- NaZnSb [P63/mmc], element: Na: r²SCAN, harmonic one-dimensional root-mean-square displacement of sodium at 298 K from r2SCAN 0.181 angstrom